Calculated properties

We ran DD-PBE0 on rhombohedral CAl₄Cl₆O [R3m, no. 160] and found that its calculated lowest direct bandgap is 4.242 eV. When trigonal barium silver aluminum fluoride (BaAgAlF₆) [P312, no. 149] (under an applied pressure of 6 GPa) is calculated with r2SCAN, the calculated lowest direct bandgap is 3.549 eV. When triclinic nitrogen(IV) oxide [P1̄, no. 2] (under an applied pressure of 4.5 GPa) is calculated with TASK, the calculated lowest direct bandgap is 2.966 eV. When trigonal Y₆O₆TeS₂ [P3̄1m, no. 162] is calculated with HSE06, the calculated lowest direct bandgap is 3.154 eV. When trigonal lithium silver fluoride (Li₂AgF₃) [P3̄m1, no. 164] (under an applied pressure of 1.5 GPa) is calculated with r²SCANh, the calculated lowest direct bandgap is 3.862 eV and the median optical excitation energy is 11.97 eV. When rhombohedral ordered RuSi₀.₇₅Ge₀.₂₅ [R3, no. 146] (-1.2% [11̄00] uniaxial strain) is calculated with HSE06, the calculated lowest direct bandgap is 0.815 eV, the energy relative to the unstrained structure is 1.941 meV/atom and the stress along the uniaxial loading direction (positive for tension) is -3.997 GPa. We ran HSE06 on orthorhombic lead niobate [Pmma, no. 51] and found that its calculated lowest direct bandgap is 3.654 eV and its median optical excitation energy is 6.658 eV. We ran evGW0@r²SCAN on triclinic C₄H₄I₂ [P1̄, no. 2] and found that its calculated lowest direct bandgap is 5.398 eV. We ran HSE06 on orthorhombic indium tellurate [Cmce, no. 64] and found that its calculated lowest direct bandgap is 0.842 eV. We ran TASK on Ba6MoWO12 [R-3] (+2% biaxial strain in the (10-10) plane) and found that its calculated lowest direct bandgap is 3.460 eV. When triclinic BaAsP₂ [P1̄, no. 2] is calculated with evGW0@PBEsol, the calculated lowest direct bandgap is 1.430 eV. When trigonal Ga₆TeSe₂S₃ [P3m1, no. 156] (+1.5% [11̄00] uniaxial strain) is calculated with HSE12, the calculated lowest direct bandgap is 1.045 eV. When orthorhombic titanium orthosilicate [Cmmm, no. 65] is calculated with B1WC, the calculated lowest direct bandgap is 2.579 eV. When orthorhombic cesium magnesium cadmium arsenide (CsMg₂Cd₂As₃) [Pmmm, no. 47] is calculated with vdW-DF, the calculated lowest direct bandgap is 0.774 eV. When rhombohedral cesium potassium silver antimonide (Cs₃K₂AgSb₂) [R3̄m, no. 166] is calculated with HSE06, the calculated lowest direct bandgap is 1.855 eV and the hole effective mass (harmonic mean over directions) is 1.171 m0. We ran HSE12s on tetragonal indium(II) selenide [I4/mmm, no. 139] (biaxially strained by -3% in the (110) plane) (remark: doubtful) and found that its calculated lowest direct bandgap is 1.717 eV. Experimentally, unstrained InSe (rhombohedral, R3m) has a smallest direct gap of 1.35 eV. When monoclinic lithium yttrium bromide (LiYBr₄) [P2/m, no. 10] (-1% [010] uniaxial strain) is calculated with LDA (VWN), the calculated lowest direct bandgap is 2.919 eV. When orthorhombic SeO₂Cl₂ [Fdd2, no. 43] (under an applied pressure of 8 GPa) is calculated with DD-RSH-CAM, the calculated lowest direct bandgap is 5.061 eV. We ran DD-PBE0 on indium beta-alumina (InAl₁₁O₁₇) (biaxially strained by -1% in the (101̄0) plane) and found that its calculated lowest direct bandgap is 6.056 eV. When triclinic C₄₆H₂₆Br₆N₈O₁₂ [P1̄, no. 2] (under an applied pressure of 1 GPa) is calculated with DD-r²SCANH, the calculated lowest direct bandgap is 3.225 eV. We ran LDA on tetragonal magnesium zinc oxide (Mg₂ZnO₃) [I4/mmm, no. 139] (biaxially strained by -1% in the (100) plane) and found that its calculated lowest direct bandgap is 3.509 eV. We ran SCAN0 on tetragonal calcium titanium oxide [I4/mcm, no. 140] (uniaxial strain ∥ [001]: -2.25%, transverse dimensions constant) and found that its calculated lowest direct bandgap is 4.988 eV. Experiment gives unstrained CaTiO3 (orthorhombic perovskite, Pnma) a smallest direct gap of 3.5 eV (Gamma-Gamma, approximate). When monoclinic ordered CuInS₁.₅Te₀.₅ [C2, no. 5] is calculated with PBE0, the calculated lowest direct bandgap is 1.796 eV. We ran HSE06 on cubic cesium sodium antimonide (CsNa₂Sb) [Fm3̄m, no. 225] and found that its calculated lowest direct bandgap is 1.333 eV and its hole effective mass (harmonic mean over directions) is 0.252 m0. We ran DD-r²SCANH on monoclinic strontium copper selenide (SrCu₂Se₂) [C2/c, no. 15] and found that its calculated lowest direct bandgap is 2.029 eV. When trigonal sodium scandium selenide (NaScSe₂) [P3m1, no. 156] (fixed CuScSe₂ cell) is calculated with HSE06, the calculated lowest direct bandgap is 3.172 eV and the hole effective mass (harmonic mean over directions) is 0.805 m0. When monoclinic silver zinc gallium selenide (AgZnGaSe₃) [Cm, no. 8] (+0.5% [010] uniaxial strain) is calculated with HSEsol, the calculated lowest direct bandgap is 0.990 eV. When orthorhombic C₁₃H₆F₃I₂N [P2₁2₁2₁, no. 19] (under an applied pressure of 2 GPa) is calculated with r²SCAN+D3(BJ), the calculated lowest direct bandgap is 2.162 eV. We ran LDA on monoclinic ordered In₀.₂₅Al₀.₇₅P₀.₅Sb₀.₂₅As₀.₂₅ [Cm, no. 8] (+2% biaxial (100) strain at constant perpendicular cell length) and found that its calculated lowest direct bandgap is 0.625 eV. We ran PBEsol+D3(BJ) on InGa6P4Sb3 [Cm] (remark: doubtful: the gap is so narrow that the bands may be crossed or inverted) and found that its calculated lowest direct bandgap is 0.067 eV. We ran r2SCAN on trigonal magnesium cadmium zinc oxide (MgCdZn₄O₆) [P3m1, no. 156] and found that its calculated lowest direct bandgap is 0.678 eV. We ran HSE06 on rhombohedral GaAl₂B₂As₅ [R3m, no. 160] and found that its calculated lowest direct bandgap is 1.019 eV and its median optical excitation energy is 5.445 eV.